According to r²SCAN, La3RuAl3Ge2 in P-62m has an avg. Bader vol. (La) of 22.4 Å^3, an avg. Bader vol. (Ru) of 30.3 Å^3, an avg. Bader vol. (Al) of 15.4 Å^3 and an avg. Bader vol. (Ge) of 29.6 Å^3. According to r²SCAN, La6AgAu3 in P21/m has an avg. Bader vol. (La) of 26.4 Å^3, an avg. Bader vol. (Ag) of 35.8 Å^3 and an avg. Bader vol. (Au) of 34.0 Å^3.